Q: What does r2SCAN+rVV10 give for a surface Co atom (bonded to H and 9 Co; level with the adsorbate-free surface's top heavy atom; one of 2 alike) beside reacted Si2H6 (split into H4Si2 (on Co) and 2 × H (on Co)) on Co(0001) (clean surface) (areal coverage of 1.19 per square nanometer) (remark: other products may be lower)?
A: The Co-H bond distance is 1.78 Å, the smallest bonded Co–Co distance is 2.39 Å and the longest Co-Co bond distance is 2.49 Å.

Q: What does r2SCAN+rVV10 give for a surface Co atom (bonded to H and 7 Si; 0.6 Å below the adsorbate-free surface's top heavy atom) beside reacted H2Se (split into HSe (on Co and Si) and H (on Co)) on CoSi$_{2}$(111) (bare, Si-Co-Si termination) (areal coverage of 0.91 per square nanometer) (remark: other products may be lower)?
A: The Co-H bond distance is 1.58 Å, the minimum Co–Si bond length is 2.23 Å and the maximum Co–Si bond length is 2.36 Å.